Simulation summary

According to PBEsol on r²SCAN geometries, an interstitial Li solute atom in organically modified silicate glass (SiCOH) with two methyl groups to every three Si (EF = (E_VBM + E_CBM)/2) (remark: not checked against measurements; the glass is a bond-switching model) has a stable charge state q of 1 e.

At the HSE06 on r²SCAN geometries level, an O atom (bonded to 3 Ga; 3.05 Å from the defect) at an O vacancy (charge 0; the missing O was bonded to 2 Ga and 1 Zn; nearest metals Ga at 1.5 Å, Ga at 1.7 Å, Zn at 2.2 Å, Ga at 3.2 Å and Ga at 3.3 Å) in amorphous Ga-Zn mixed oxide with a molar Ga-to-Zn ratio of 2:1 (remark: such values missed their lab check; a learned potential made the glass) shows a ¹⁷O NMR quadrupolar coupling parameter C_Q of 5.45 MHz.

According to HSE06-D3//r²SCAN+rVV10, butanal adsorbed on bare monoclinic WO3(001) (coverage 0.92 per nm², intact) has an adsorption energy, negative when adsorption is favourable of -1.21 eV.

At the ωB97M(2)//PBE0-D3(BJ) level, the gas-phase reaction Zr(NEtMe)(OMe)3 → Zr(NEtMe)(OMe)2 + OMe (remark: not checked against measurements) shows a bond dissociation energy at 298 K (as an enthalpy) of 467.6 kJ mol⁻¹.